With PBEsol, we obtain for Cr2OSe (R-3m) (on the lattice of Mn2OSe) a net magnetization of 1.9 μB/atom.
Calculations on the sodium lithium fluoride Na2Li3F5 (No. 139) with r2SCAN (remark: doubtful) yield a directional harmonic mean hole mass ⟨1/mh*⟩⁻¹ of 3.402 m₀.
Calculations on Hf2NbTiO8 (P-42m) with PBEsol (remark: doubtful: the run may have ended in a false, metastable or unconverged electronic or spin state) yield a formation energy per atom of -3.2 eV atom⁻¹.
With LDA, we obtain for the gallium aluminum phosphide Ga2AlP3 (No. 44) a theoretical lowest direct bandgap of 1.855 eV.
With GLLB-SC, we obtain for LiBeAs (P4/nmm) (+2% uniaxial strain along [100], other dimensions held) a directional harmonic mean hole mass ⟨1/mh*⟩⁻¹ of 0.323 m₀.
Calculations on Ga2Al2BP5 (No. 160) with GFN1-xTB (tight binding) (remark: without LO-TO splitting) yield a highest-frequency Γ mode without LO–TO splitting of 649 cm⁻¹.
Calculations on ZrSnS3Se (No. 156) (+0.75% [1-100] uniaxial strain) with PET-OMat-S+D3(BJ) (machine-learned potential) yield a strain energy of 0.449 meV atom⁻¹ and an applied uniaxial stress (σ > 0 for tension) of 0.842 GPa.
Calculations on Li2PdAl intermetallic (No. 216) with PBE (remark: without LO-TO splitting) yield a highest-frequency Γ mode without LO–TO splitting of 433 cm⁻¹.
With MACE-MPA-0 (machine-learned potential), we obtain for the cadmium zinc sulfide CdZnS2 (No. 156) (+3% (10-10) biaxial strain, out-of-plane dimension fixed) a strain energy of 16.33 meV atom⁻¹ and an average in-plane stress (σxx + σyy)/2 (tensile > 0) of 3.494 GPa.
Calculations on akimotoite (magnesium metasilicate) (No. 148) (under biaxial strain of -3% in the (0001) plane) with PBEsol yield a strain energy of 28.33 meV atom⁻¹ and an average in-plane stress (σxx + σyy)/2 (tensile > 0) of -17.63 GPa.
Calculations on MoVP2F2 (No. 187) with LDA+U yield a net magnetization of 0.0 μB/atom.
With PBE, we obtain for the cadmium zinc selenide Cd3ZnSe4 (No. 156) (under biaxial strain of -0.75% in the (0001) plane) a directional harmonic mean hole mass ⟨1/mh*⟩⁻¹ of 0.215 m₀, a strain energy of 0.780 meV atom⁻¹ and an average in-plane stress (σxx + σyy)/2 (tensile > 0) of -0.601 GPa.